Calculated properties

1. TaNb5Mo6 (C2/m), Hf substituting for Nb (site 3 of 3), 1 in 10: r2SCAN meta-GGA substitutional energy 0.38 eV
2. HfZrAg(110) (I4mm), thickness t = 9.0 Å: HSE06 hybrid DFT (remark: doubtful: it includes the strain energy of another functional's geometry) E_surf 1.98 J m-2
3. Sc₈C₃O (R-3m): r2SCAN+SOC DOS within ~0.4 eV of EF 0.592 states/eV per atom
4. Zr3Ti3Sn2 (Pm): vdW-DF-cx (remark: doubtful: it includes the strain energy of another functional's geometry) formation energy referenced to the Pmmn phases of Ti₃Sn and Zr₃Sn 33.16 meV atom⁻¹
5. CdS(001) (P4₂/mnm), thickness t = 10.4 Å: HISS theoretical E_gap 2.95 eV; vs observed: bulk CdS (P63mc): band gap 2.42 eV (bulk)
6. Cr₂Rh₅(001) (C2/c), thickness t = 6.7 Å: r2SCAN meta-GGA (remark: doubtful) total magnetic moment per atom 0.46 Bohr magnetons per atom
7. AgHg₂InTe₄ (I-42m), iodine substitutional on tellurium, 1/16 substitution: GAM theoretical occupied-unoccupied gap 0.000 eV
8. Zn₈S₄Se₃Te (Pmm2), neutral selenium vacancy (site 1 of 2), 32-atom supercell, referenced to the pure elements: OFR2 (remark: doubtful: it includes the strain energy of another functional's geometry) defect formation enthalpy ΔHf 3.64 eV
9. Cs₂InCl₅ (I4mm): evGW0@r2SCAN theoretical largest eigenvalue gap in the neighborhood of the Fermi level 6.799 eV, theoretical occupied-unoccupied gap 6.799 eV
10. Ta₂Nb₂Cr₃ (P3m1): MS-B86bl DOS within ~0.4 eV of EF 0.904 states/eV per atom
11. Y₃Zn₂Ga, (110)-oriented film, t ≈ 8 Å, outermost Ga atoms replaced with Al: HSE06 hybrid DFT DOS within ~0.2 eV of EF 0.595 states/eV per atom
12. Hf₂Ge (P-62m): r2SCAN meta-GGA unit cell dimension a 7.342 Å, c lattice constant 3.743 Å
13. Mg₄MnPd₅(110) (P4/mmm), thickness t = 4.3 Å: GGA-PBEsol (remark: not the ground state) DOS spin polarization near EF -5.85 %, maximum local spin moment 4.087 μ_B
14. Sc3P (Pnma), neutral P vacancy, 32-atom cell: DFT-LDA DOS within ~0.4 eV of EF 1.229 states/eV per atom
15. Ca3Pd2Ag7 (R-3m): WC (remark: doubtful: it includes the strain energy of another functional's geometry) enthalpy of formation -0.31 eV atom⁻¹
16. HfTa2MoC4 (I-4m2), Sn substituting for Ta (site 1 of 2), 10% Sn: r2SCAN+rVV10+SOC DOS within ~0.4 eV of EF 0.319 states/eV per atom
17. Cs₄Mg₂Cd₂Sb₃As (Fmm2): PET-OMat-S (machine-learned potential) bulk modulus B 16 GPa
18. SiSbSe₃, neutral selenium vacancy in a sheet, calculated in a cell of 30 atoms: HISS+SOC theoretical largest eigenvalue gap in the neighborhood of the Fermi level 1.342 eV, theoretical occupied-unoccupied gap 1.342 eV
19. AgAlS₂ (P3m1), ruthenium substitutional on silver, 1/9 substitution: r2SCAN meta-GGA cell spin magnetic moment 3 μ_B, maximum local spin moment 1.996 μ_B
20. SbAsN₂O₂ (P1): r2SCAN meta-GGA (remark: doubtful) hole effective mass (harmonic mean over directions) 2.140 mₑ
21. MgMnF₄(001) (C2/c), thickness t = 5.5 Å: PBEsol+DMFT maximum dynamically screened moment of a d shell in the paramagnetic state 4.929 μ_B, instantaneous d-shell moment (maximum over sites) 4.936 μ_B
22. UBN(100) (Cmcm), thickness t = 3.5 Å: PET-MAD-S 1.6 (machine-learned potential) E_surf 2.39 J m-2
23. Hf₄InAlN₂ (Amm2): r2SCAN meta-GGA DOS within ~0.4 eV of EF 0.324 states/eV per atom
24. Ba₂SrS₃, (100)-oriented film, ~11 Å thick ({110} of the parent cubic lattice), outermost Ba replaced by Ra: HISS E_vac − E_CBM 1.42 eV